{"formula": "Ca2Zn3Ga4Al", "sg": "P-4m2", "case": "neutral calcium-site vacancy (V_{Ca}), 40-atom host supercell", "xc": "DFT-r2SCAN", "N(E) within ~0.4 eV of EF [states/eV per atom]": 0.280}
{"formula": "AlB2-type ScB2", "case": "scandium-site tin (Sn_{Sc}), on 1 of 8 sublattice sites", "xc": "r²SCAN+SOC", "N(E) within ~0.4 eV of EF [states/eV per atom]": 0.287}
{"formula": "Sc2CuGe2", "sg": "C2/m", "case": "scandium-site tungsten (W_{Sc}) (15-fold site), on 1 of 12 sublattice sites", "xc": "DFT-r2SCAN", "N(E) within ~0.4 eV of EF [states/eV per atom]": 0.457}
{"formula": "HfPdIn", "sg": "P31m", "case": "indium-site lead (Pb_{In}), on 1 of 9 sublattice sites", "xc": "HSE03", "N(E) within ~0.4 eV of EF [states/eV per atom]": 0.401}
{"formula": "RuPtO4", "sg": "I4_1md", "xc": "DFT-r2SCAN", "N(E) within ~0.4 eV of EF [states/eV per atom]": 0.429}
{"formula": "TiTa3Nb2C3", "sg": "P3m1", "case": "tantalum-site molybdenum (Mo_{Ta}) (site 1 of 3), on 1 of 12 sublattice sites", "xc": "HSE12", "N(E) within ~0.4 eV of EF [states/eV per atom]": 0.272}
{"formula": "NiSi", "sg": "Pmmn", "case": "Sn substituting for Si, 1 in 16", "xc": "DFT (LDA)", "remark": "doubtful: the cells may differ in a second way, such as a distortion that only some of them made, so their differences needn't come from the stated change", "N(E) within ~0.4 eV of EF [states/eV per atom]": 0.318}
{"formula": "La8AsP3Te4", "sg": "R-3m", "case": "neutral interstitial phosphorus (P_{i}), 32-atom host supercell", "xc": "optPBE-vdW", "N(E) within ~0.4 eV of EF [states/eV per atom]": 0.441}
{"formula": "Pd8AuSn2", "sg": "P-1", "case": "Al substituting for Sn, 1 in 6", "xc": "DFT-r2SCAN", "N(E) within ~0.4 eV of EF [states/eV per atom]": 0.436}
{"formula": "NpSi2", "sg": "C2/c", "xc": "DFT-HSE06", "N(E) within ~0.4 eV of EF [states/eV per atom]": 0.472, "highest spin moment of any atom [μB]": 3.562}
{"formula": "TaNb4Cu4Si4", "sg": "I4/m", "case": "copper-site silver (Ag_{Cu}), on 1 of 8 sublattice sites", "xc": "r²SCAN-L", "N(E) within ~0.4 eV of EF [states/eV per atom]": 0.332}
{"formula": "MgPtSi", "sg": "Pnma", "case": "silicon-site tin (Sn_{Si}), on 1 of 16 sublattice sites", "xc": "DFT-PBEsol", "N(E) within ~0.4 eV of EF [states/eV per atom]": 0.301}
{"formula": "CuIn2Sn2", "sg": "C2/c", "case": "neutral copper-site vacancy (V_{Cu}), 30-atom host supercell", "xc": "rev-vdW-DF2", "N(E) within ~0.4 eV of EF [states/eV per atom]": 0.438}
{"formula": "GaAl2C", "sg": "P63/mmc", "case": "Si substituting for Ga, 25% Si", "xc": "DFT-r2SCAN", "N(E) within ~0.4 eV of EF [states/eV per atom]": 0.191}
{"formula": "Sr3GaO", "sg": "Pm-3m", "case": "neutral gallium-site vacancy (V_{Ga}), 40-atom host supercell", "xc": "HISS", "N(E) within ~0.4 eV of EF [states/eV per atom]": 0.436}
{"formula": "Cu9ZnGa2", "sg": "P4/mmm", "xc": "DFT-r2SCAN", "N(E) within ~0.4 eV of EF [states/eV per atom]": 0.275}
{"formula": "HfPtAl", "sg": "P-62m", "xc": "DFT (LDA)", "N(E) within ~0.4 eV of EF [states/eV per atom]": 0.367}
{"formula": "MgLaCu2Si2", "sg": "C2/m", "case": "Au substituting for Cu, 1 in 8", "xc": "DFT-PBEsol", "N(E) within ~0.4 eV of EF [states/eV per atom]": 0.355}
{"formula": "Rh2Ge", "sg": "Pnma", "xc": "HISS", "N(E) within ~0.4 eV of EF [states/eV per atom]": 0.444}
{"formula": "Nb2B3", "sg": "Cmcm", "case": "niobium-site zirconium (Zr_{Nb}) (7-fold site), with 12.5% zirconium", "xc": "optB88-vdW", "N(E) within ~0.4 eV of EF [states/eV per atom]": 0.289}
{"formula": "Ta3Ru4Al", "sg": "P4/mmm", "xc": "DFT-r2SCAN", "N(E) within ~0.4 eV of EF [states/eV per atom]": 0.529}
{"formula": "AuCuInSn3", "sg": "P3m1", "case": "neutral Au vacancy (next to 1 Au, 1 In and 6 Sn), 36-atom cell", "xc": "DFT-r2SCAN", "N(E) within ~0.4 eV of EF [states/eV per atom]": 0.391}
{"formula": "Sc4RhZnGa2", "sg": "R-3m", "case": "neutral gallium-site vacancy (V_{Ga}), 32-atom host supercell", "xc": "DFT-HSE06", "N(E) within ~0.4 eV of EF [states/eV per atom]": 0.440}
{"formula": "Sc2Rh5CuB2", "sg": "P4/mbm", "xc": "HSE12s", "N(E) within ~0.4 eV of EF [states/eV per atom]": 0.348}
{"formula": "TaSe2", "sg": "P-6m2", "case": "Cd substituting for Ta (site 3 of 3), 1 in 12", "xc": "r²SCAN+D3(BJ)-ATM", "N(E) within ~0.4 eV of EF [states/eV per atom]": 0.576}
{"formula": "TaNb2Si4Ge2", "sg": "P1", "xc": "WC", "N(E) within ~0.4 eV of EF [states/eV per atom]": 0.322}
{"formula": "Mg2RhGa", "sg": "P6_3/mmc", "xc": "HSEsol", "N(E) within ~0.4 eV of EF [states/eV per atom]": 0.455}
{"formula": "Y2PTe", "sg": "R-3m", "case": "phosphorus-site arsenic (As_{P}), with 7.69% arsenic", "xc": "DFT-PBEsol", "N(E) within ~0.4 eV of EF [states/eV per atom]": 0.345}
{"formula": "Mg5Sc3", "sg": "I4/mmm", "case": "neutral scandium-site vacancy (V_{Sc}) (14-fold site), 32-atom host supercell", "xc": "OFR2", "N(E) within ~0.4 eV of EF [states/eV per atom]": 0.844}
{"formula": "Y8GaP3Se4", "sg": "R-3m", "case": "neutral phosphorus-site vacancy (V_{P}), 32-atom host supercell", "xc": "DFT-PBEsol", "N(E) within ~0.4 eV of EF [states/eV per atom]": 0.368}
{"formula": "TiNbW4N6", "sg": "Pmm2", "case": "S substituting for N (site 1 of 4), 1 in 12", "xc": "DFT-HSE06", "N(E) within ~0.4 eV of EF [states/eV per atom]": 0.353}
{"formula": "Mo3SnS6Se2", "sg": "P3m1", "xc": "DFT-HSE06", "N(E) within ~0.4 eV of EF [states/eV per atom]": 0.032}